DFT results

1. GeBiSbTe4 (No. 12): rev-vdW-DF2 hole conductivity effective mass (directional harmonic mean) 0.078 m0
2. ordered HgSe0.25S0.75 (No. 215): Stillinger-Weber (force field) V/N 25.8 Å3/atom
3. NaInSe2 (R-3m), (11-20) surface, 6.0 Å film: vdW-DF electron affinity χ 3.69 eV
4. In2AlScO6 (No. 146): MACE-MPA-0+D3(BJ) (machine-learned potential) isotropic shear modulus μ (Hill approximation) 83.60 GPa, VRH-averaged elastic modulus E 216.8 GPa, maximum zone-centre phonon frequency ω_max of the modelled cell 647.6 cm⁻¹, mixing energy relative to ScInO3 and AlInO3 in the R3c structure 12.84 meV/atom, Poisson's ratio from the Hill-averaged bulk and shear moduli 0.297, vL (polycrystal) 7.063 km s⁻¹
5. L12 FeNi3 (Pm-3m), (111) surface, 6.0 Å film: r²SCAN largest local spin magnetic moment μ_spin 3.207 μ_B
6. C (carbon) (No. 148), (10-11) facet, 3.9 Å film, hydrogen-capped: GGA-PBEsol electron affinity χ 1.12 eV
7. shandite-type Sn2Ni3S2: GGA-PBEsol heat of formation -0.46 eV per atom
8. ordered In0.2Ga0.4Al0.4As0.2P0.8 (No. 8): GGA-PBE heat of formation -0.44 eV per atom
9. willemite-II silicon nitride, neutral N monovacancy, 28-atom cell: GGA-PBE total spin magnetic moment of the cell 1 μ_B, largest local spin magnetic moment μ_spin 0.264 μ_B
10. SnHfO4 (No. 113): GGA-PBE lattice parameter a 4.852 Å, lattice parameter c 6.497 Å, mass density 7.842 g/cm³, average nearest-neighbor distance 2.094 Å, shortest interatomic distance d_min 2.088 Å
11. (001)-oriented Cu2Co3 surface (No. 71), 19.0 Å film: MACE-MPA-0 (machine-learned potential) surface energy γ 1.59 J m-2
12. ordered Sn0.3125Ge0.0625Si0.625 (No. 3): r²SCAN lattice parameter a 5.786 Å, b-axis length 11.59 Å, lattice parameter c 5.820 Å
13. GeAs, Al substituting for Ge (site 3 of 3) in a sheet, 16.7% Al: GGA-PBEsol work function φ 5.38 eV
14. ScAl3O6 (R3), neutral Al vacancy (site 1 of 3), 40-atom cell, from the pure elements: MACE-MPA-0 (machine-learned potential) defect formation energy 11.46 eV
15. In3AlSb3N (No. 160): rev-vdW-DF2 heat of formation 0.02 eV per atom
16. Mo4S2Se3Te3 (P3m1), Sb substituting for Te (site 1 of 3), 1 in 9: rev-vdW-DF2 lattice parameter a 3.337 Å, lattice parameter c 26.57 Å, mean dopant–neighbour distance over the 3 closest atoms 2.803 Å, per-atom volume change ΔV/V0 -0.527 %
17. (100)-oriented LiSbF2Br2 surface (No. 31), 3.9 Å film: DFT-LDA electron affinity χ 4.04 eV
18. ZrSrBaGeO6 (No. 216), La substitutional on Ba, 1 in 4: WC (remark: doubtful: it includes the strain energy of another functional's geometry) substitution energy 1.15 eV
19. (10-10)-oriented w-boron nitride surface, 4.4 Å film: DFT-LDA (remark: doubtful: it includes the strain energy of another functional's geometry) surface energy γ 0.46 J m-2
20. corundum-type gallium(III) oxide: r²SCAN lattice parameter a 4.985 Å, lattice parameter c 13.44 Å; vs observed: a = 4.982, c = 13.433 Å (α (corundum))
21. (010)-oriented ordered Sb2Se1.5Te1.5 surface (No. 12), 6.2 Å film: GGA-PBEsol (remark: doubtful: the cell's symmetry or starting geometry may have kept it from a lower structure) ionisation energy 4.77 eV
22. (010)-oriented NiAsP surface (No. 29), 11.1 Å film: DFT-LDA (remark: doubtful) mean density of states in a window of roughly ±0.2 eV centred on EF 0.150 states/eV per atom
23. (11-20)-oriented ordered In0.5Al0.5N surface (No. 160), 5.0 Å film: GGA-PBEsol ionisation energy 4.97 eV
24. (100)-oriented NiPtSi2 surface (No. 31), 7.0 Å film: GGA-PBEsol surface energy γ 1.87 J m-2